1. rhombohedral Ge2S3 [R-3m, #166]: rVV10 volume per atom 20.2 Å³/atom
2. orthorhombic Ta3V2W [Cmmm, #65]: DFT (PBEsol) Debye temperature (elastic) 295.1 K
3. cubic Ba2MnTeO6 [Fm-3m, #225]: PBEsol+DMFT (remark: not the ground state) calculated band gap 2.04 eV
4. TaPtSi [Pnma]: PET-OMAD-S (machine-learned potential) volume per atom 14.9 Å³/atom
5. trigonal B2NP [P3m1, #156], +1.5% biaxial strain in the (11-20) plane: GFN1-xTB (tight binding) calculated lowest direct bandgap 0.844 eV
6. tetragonal Ba2HFBr2 [P-4m2, #115]: vdW-DF2 volume per atom 27.1 Å³/atom
7. NaBrF2 [P63/mmc], at 8 GPa: TPSS calculated lowest direct bandgap 1.404 eV
8. monoclinic CdHgVO4 [Cm, #8]: r²SCAN+D3(BJ) max. atomic spin moment ms 0.804 Bohr magnetons
9. cubic RuPdAs [F-43m, #216]: HSE06 hybrid DFT bulk modulus B 205 GPa
10. tetragonal Ti4WCo3 [P4/mmm, #123]: DFT (PBEsol) elastic modulus C33 313.4 GPa, elastic modulus C44 58.76 GPa, VRH Poisson's ratio 0.366, aggregate compressional wave velocity VP 5.633 km s⁻¹, polycrystalline transverse sound velocity 2.592 km s⁻¹, Debye temperature (elastic) 366.0 K
11. MgRuO4 [Pnc2], -0.8% biaxial strain in the (001) plane: r2SCAN meta-GGA lowest zone-centre optic mode frequency (negative when imaginary) 144.7 cm-1
12. MAX-phase niobium gallium carbide: r2SCAN meta-GGA volume per atom 14.4 Å³/atom
13. orthorhombic SrScAlTeSe3 [Aem2, #39]: mTASK conduction-band effective mass 5.66 m_e
14. trigonal CsHgInCl6 [P312, #149]: r2SCAN meta-GGA conduction-band effective mass 0.77 m_e
15. orthorhombic ordered Ge0.25Sn0.625Si0.125 [Cmm2, #35], +3% biaxial strain in the (001) plane: DFT (PBEsol) volume per atom 32.1 Å³/atom
16. rhombohedral Mg2InN [R-3m, #166]: DFT (PBEsol) lowest zone-centre optic mode frequency (negative when imaginary) 46.08 cm-1, ab-plane electron-phonon resistivity at 300 K 20.70 μΩ·cm, phonon-limited electrical resistivity ρc at 300 K 144.1 μΩ·cm, electron-phonon coupling constant λ 0.615, conduction-electron mean free path at 300 K 6.273 nm